At the PET-OMat-S (machine-learned potential) level, Na3SbSe2S2 (Fmm2) shows a Debye temperature Θ_D from the average sound velocity of 182.2 K. At the r2SCAN level, the neutral Ni vacancy in nickeline (nickel arsenide) (P63/mmc) (32-atom cell, Ni-rich growth conditions) (remark: doubtful: it includes the strain energy of another functional's geometry) shows a formation energy E_f of 0.89 eV. According to rigid-ion Morse (force field), Sc2TiSiO7 (010) (Cm) (12.9 Å thick layer) has a γ_surf of 1.51 J/m^2. According to HSE06, the neutral O vacancy (site 2 of 3) in TiSi3O8 (C2/m) (simulation box of 36 atoms) has a calculated highest occupied to lowest unoccupied eigenvalue gap of 1.745 eV. At the PBE+D3(BJ) level, a two-dimensional structure of ordered MoSe1.5Te0.5 (Cm) (1 ML) shows a cleavage energy of 0.57 J/m^2. At the RPBE level, VCoSi (100) (Pnma) (8.8 Å thick layer) (remark: doubtful: it includes the strain energy of another functional's geometry) shows a γ_surf of 3.04 J/m^2. At the vdW-DF-cx level, the (0001) surface of hcp Cu (P63/mmc) (10.5 Å film) shows an E_vac − E_F of 4.93 eV. In experiments on Cu (Fm-3m), the work function is 4.5 eV (photoelectric). At the LDA level, the neutral Mo vacancy (next to 3 S and 3 Se) in ordered MoS0.5Se1.5 (P3m1) (relative to the pure elements, supercell of 24 atoms) (remark: doubtful: it includes the strain energy of another functional's geometry) shows a formation energy E_f of 5.91 eV.